rev-vdW-DF2 on r2SCAN+rVV10 geometries run on amorphous SiBCN with 8% H (modelled as Si28B24N54C8H10), reaction B-N + H2 → B-H + H-N of one molecule with one B-N bond, at one 1.49 Å bond picked as typical, with the attacked B bonded to 2 N and 1 C, and the leaving N to 1 B and 2 Si at angles of 104° and 129° to the bond (remark: not checked against measurements; the glass is a bond-switching model; this glass's gap and easiest reactions may be those of defects) finished: energy of the molecule beside the bond before it reacts (relative to the free gas and the empty glass) = -0.19 eV
RPBE//rev-vdW-DF2 run on dissociation step *CHOH → *CH + *OH on the (100) facet of CoSi terminated by both Co and Si (remark: not checked against measurements) finished: reaction energy (each species adsorbed separately) = -0.91 eV
ωB97M-V//ωB97X-D3(BJ) run on dissociative ionization of gas-phase W(O)H2 by electron impact to give W(O)H⁺ + H + 2e⁻ (remark: not checked against measurements) finished: thermochemical threshold energy at 0 K = 11.28 eV
rev-vdW-DF2 run on bare (-111)-oriented monoclinic HfO2 surface, ordered monolayer of the thiol C4H10S (R-SH → RS* + H*, R = butyl, H* on a surface anion) (remark: this kind of calculation missed its lab check; at one density or more, protons moved, so the layer isn't quite the equation's product) finished: packing density with the lowest energy per molecule (out of 2.29 and 4.58) = 2.29 molecules/nm²
r2SCAN run on amorphous InGaZnO4, O atom (bonded to 2 In, 1 Ga and 1 Zn; 3.32 Å from the defect) at an O vacancy (charge 0; the missing O was bonded to 2 Ga and 1 Zn; nearest metals Ga at 1.3 Å, Zn at 1.9 Å, Ga at 2.5 Å, Ga at 3.1 Å and Zn at 3.4 Å) (remark: such values missed their lab check; a learned potential made the glass) finished: quadrupole coupling C_Q of ¹⁷O = 2.46 MHz, field-gradient asymmetry η = 0.67
ωB97M-V//ωB97X-D3(BJ) run on gas-phase reaction AlBr2I⁻ → AlBrI⁻ + Br (remark: not checked against measurements) finished: dissociation energy at 0 K = 2.99 eV
r2SCAN+rVV10 run on otherwise H-covered GaN(0001), reaction In(CH3)3(g) + NH2* → NH(In(CH3)2)* + CH4(g) (exchange with a surface group; the two bonds swap partners) at a surface Ga atom, H on three top atoms in four, a neighbouring Ga bears H, 1.05 nm² cell (remark: not checked against measurements; a higher saddle may lie on the way; the saddle covers only a later part of the step; the surface rearranged as it relaxed) finished: activation barrier (from an intermediate) = 1.79 eV, transition-state energy (relative to the separated reactants) = -1.04 eV, reverse barrier (from an intermediate) = 0.76 eV, overall barrier (largest rise from any state to a later one, desorption included) = 1.89 eV
r2SCAN on r2SCAN+rVV10 geometries run on clean Rh(111), O atom (bonded to N) of intact adsorbed NO, θ = 1.01 nm⁻² finished: Bader charge of O (ground state) = -0.44 e, Bader charge of O (with the core hole, counting its charge) = -0.44 e, adsorbate's gain of Bader electrons with the core hole (which overstates the charge transfer) = 0.95